Computed values

When V2IrO6 (space group #136) (double counting: fixed, bands: r2scan, kelvin: 600) is calculated with r²SCAN+DMFT at 600 K with a fixed double counting, paramagnetic, the calculated paramagnetic-phase band gap from dynamical mean-field theory is 0.0 eV, the largest long-time local moment (z component, paramagnetic DMFT) is 0.45 μB and the largest DMFT instantaneous on-site magnetic moment (z component) is 1.57 μB.
When NiCoB (space group #69) is calculated with DFT (r2SCAN), the G is 125 GPa and the elastic modulus is 323 GPa.